Simulation summary

Task: estimate the r²SCAN+rVV10 result for K2Ca2IBr5 (P1).
Answer: energy of mixing from KCaBr3 and KCaI3 in the R-3 structure 3.286 meV/atom

Q: What does r²SCAN+rVV10 give for BrCaI₂K (P1)?
A: The energy of mixing from KCaBr3 and KCaI3 in the R-3 structure is 7.320 meV/atom.